{"compound": "oxygen interstitial near the heterointerface of an amorphous HfO2 film on amorphous In2O3", "system": "within amorphous In2O3, 6.9 Å off interface 1, attached to 2 O in charge state q = +2, to 4 In in charge state q = -2", "method": "DFT-HSE06", "remark": "one site in one model; its depth differs with its charge; this method missed its lab check", "isotropic O-17 hyperfine coupling of the atom with the most spin (charge state +1) [MHz]": -55.8}
{"compound": "O vacancy with 2 Al substituting for 2 neighboring Hf near the a-HfO2/a-InGaZnO4 interface", "system": "at a depth of 5.7 Å in amorphous HfO2 from interface 1", "method": "DFT-HSE06", "remark": "one site in one model; the defect moves or rebonds away from this site; this method missed its lab check", "isotropic O-17 hyperfine coupling of the atom with the most spin (charge state +1) [MHz]": -41.3}
{"compound": "O dangling bond (backed by one Si) with added F near the interface of SiO2 on Si(001)", "system": "at a depth of 4.0 Å in amorphous SiO2 from interface 1", "method": "DFT-HSE06", "remark": "one site in one model; the passivant doesn't stay bonded at the defect; the defect moves or rebonds away from this site; this method missed its lab check", "isotropic O-17 hyperfine coupling of the atom with the most spin (charge state -1) [MHz]": -43.6}
{"compound": "oxygen interstitial near the heterointerface of an amorphous HfO2 film on amorphous In3GaZn2O8", "system": "at a depth of 0.8 Å in amorphous HfO2 from interface 2, first shell of 3 Hf + 1 Zn for defect charge 0 and 3 Hf + 1 Zn for -2", "method": "DFT-HSE06", "remark": "one site in one model; this method missed its lab check", "isotropic O-17 hyperfine coupling of the atom with the most spin (charge state -1) [MHz]": -69.2}
{"compound": "Ga substituting for Si near the SiO2/GaN interfaces on both polar faces", "system": "1.3 Å into amorphous SiO2 from interface 2 (N face, (000-1), of GaN), site bonded to 1 N + 3 O", "method": "DFT-HSE06", "remark": "one site in one model; this method missed its lab check", "isotropic O-17 hyperfine coupling of the atom with the most spin (charge state 0) [MHz]": -66.8}
{"compound": "oxygen interstitial near the heterointerface of an amorphous HfO2 film on amorphous Al2O3", "system": "interface 1, depth 3.1 Å into a-HfO2, CN(Hf) = 2 and CN(O) = 1 for charge +2, CN(Hf) = 3 for charge -2", "method": "DFT-HSE06", "remark": "one site in one model; this method missed its lab check", "isotropic O-17 hyperfine coupling of the atom with the most spin (charge state +1) [MHz]": -51.1}
{"compound": "O_i near the o-Hf0.5Zr0.5O2(100)/a-SiO2 interface", "system": "1.0 Å inside a-SiO2 from interface 2, coordinated by 1 O (q = +2) or by 1 Hf and 1 Si (q = -2)", "method": "DFT-HSE06", "remark": "one site in one model; the defect moves or rebonds away from this site; its depth differs with its charge; this method missed its lab check", "isotropic O-17 hyperfine coupling of the atom with the most spin (charge state +2) [MHz]": -41.8}